First-principles data

[PBEsol] rhombohedral tantalum tungsten carbide (TaWC2) [R-3m]: formation energy = -0.2 eV per atom
[PBE] monoclinic strontium magnesium titanium oxide (Sr4MgTi3O10) [Cm] (remark: doubtful: it includes the strain energy of another functional's geometry): formation energy = -3.0 eV per atom
[rVV10] Nb2TeSe [P3m1]: formation energy = -0.1 eV per atom
[MACE-MPA-0 (machine-learned potential)] orthorhombic indium copper oxide (InCu3O2) [Pmma]: formation energy = -0.5 eV per atom
[PET-OMat-S (machine-learned potential)] tetragonal intermetallic Au4Al5Sn3 [P-42m]: formation energy = -0.3 eV per atom
[PBE] germanium diselenide (GeSe2), isolated sheet: formation energy = -0.1 eV per atom
[PBEsol] NaCl-type zinc telluride: formation energy = -0.2 eV per atom [lab value: ZnTe (cubic, F-43m): formation enthalpy -120 kJ/mol, or -0.622 eV/atom]
[PET-OMat-S (machine-learned potential)] rhombohedral intermetallic RuFe3Sn4 [R3]: formation energy = 0.2 eV per atom
[PBEsol] cubic intermetallic AuZnAl [F-43m]: formation energy = -0.3 eV per atom
[MACE-MPA-0 (machine-learned potential)] orthorhombic ordered ZrGe0.5Si0.5O4 [Cmm2]: formation energy = -2.8 eV per atom
[PBEsol] rhombohedral SnSi6C7 [R3m]: formation energy = 0.0 eV per atom
[SevenNet-l3i5 (machine-learned potential)] orthorhombic ordered Zr0.25Ti0.75Si2 [C222]: formation energy = -0.6 eV per atom